Simulation summary

Crystal, Case, Method, Remark, Result
"slab model of the antipolar orthorhombic Pbca ZrO2 (100) surface (free-standing, 4 cation layers)", "indices in the a, b, c = 10.1, 5.3, 5.1 Å setting, adsorbate-free", LDA on r2SCAN+rVV10 geometries, not checked against measurements, surface formation energy (mean of both faces) 1.94 J m⁻²; E − E(bulk monoclinic P21/c) 837.3 meV per cation; energy of the uncleaved crystal above the bulk monoclinic phase (space group P21/c) 26.4 meV per cation; unsigned vacuum potential jump ΔV_vac between opposite faces 0.00 eV
"m-Hf0.5Zr0.5O2 (100) slab in vacuum (P21/c, 3 cation layers)", "alternating Hf and Zr planes, bare surfaces", r2SCAN+rVV10, not checked against measurements; it may have no barrier to the lower form; only metastable, surface formation energy (mean of both faces) 2.42 J m⁻²; E − E(bulk monoclinic P21/c) 1380.3 meV per cation; E_rel with respect to the lowest minimum located for this film 346 meV per cation; unsigned vacuum potential jump ΔV_vac between opposite faces 1.15 eV
a free-standing (110) film of 5 cation layers cut from polar orthorhombic (Pmn21) HfO2, "indexed on a 3.4 × 5.1 × 3.8 Å cell, with 1 HF taken up on each face per 47 Å² cell", r2SCAN+rVV10, not checked against measurements, "surface formation energy (mean of both faces, relative to the crystal and free HF at 0 K) 0.86 J m⁻²; excess energy over the bulk monoclinic (P21/c) polymorph and free HF molecules at 0 K 360.5 meV per cation; energy of the uncleaved crystal above the bulk monoclinic phase (space group P21/c) 109.9 meV per cation; adsorption energy per HF relative to the bare film (negative if favorable) -2.325 eV"